First-principles data

Within r2SCAN+rVV10, Ge adsorbed on free-standing single-layer 2H-MoS2 (remark: not checked against measurements) is found to have a formation energy when neutral (from diamond-structure Ge) of 2.71 eV.
Nb on W's site beside N on S's site in free-standing monolayer 2H-WS2 was studied in rev-vdW-DF2 (remark: not checked against measurements), where its formation energy when neutral (from bcc Nb, N2 gas, bcc W and α-S) equals 0.78 eV.
Within rev-vdW-DF2, Zn_Mo in free-standing monolayer 2H-MoTe2 (remark: a lower bound, as the guest's own compounds aren't counted; not checked against measurements) is found to have a formation energy when neutral (Mo-rich, with Zn from hcp Zn) of 3.28 eV and a formation energy when neutral (Te-rich, with Zn from hcp Zn) of 2.75 eV.
Within r2SCAN+rVV10, an adatom of Sn on free-standing monolayer 2H-WSe2 (remark: not checked against measurements) is found to have a formation energy when neutral (from α-Sn) of 2.48 eV.
Si_Se in free-standing monolayer 2H-MoSe2 was studied in r2SCAN+rVV10 (remark: a lower bound, as the guest's own compounds aren't counted; not checked against measurements), where its formation energy when neutral (Mo-rich, with Si from diamond-structure Si) equals 1.90 eV and its formation energy when neutral (Se-rich, with Si from diamond-structure Si) equals 2.92 eV.
V_N–Sb_B pair in isolated 1L h-BN was studied in rev-vdW-DF2 (remark: depends on the cell's size; a lower bound, as the guest's own compounds aren't counted; not checked against measurements), where its formation energy when neutral (B-rich, with Sb from solid Sb) equals 6.22 eV and its formation energy when neutral (N-rich, with Sb from solid Sb) equals 6.22 eV.